DFT results

| Compound | Space group | Theory | net spin moment [μB per atom] |
|---|---|---|---|
| LiGe$_2$N$_3$ | No. 44 | r²SCAN+rVV10 | 0.00 |
| KNaCd₂P₂ | Pmma, No. 51 | rev-vdW-DF2 | 0.00 |